Calculated properties

Calculations on an N vacancy near the interface of SiO2 on Si3N4 (model 2) (distance to interface 2 = 4.9 Å, in a-Si3N4, Si coordination number 3) with HSE06 (remark: one site in one model; shallow levels aren't counted; its rebonding leaves an atom further out short of a bond) yield a stable charge state q at EF = EV (amorphous Si3N4) of 3 e and a charge state of lowest formation energy at the conduction band minimum of amorphous Si3N4 of -3 e.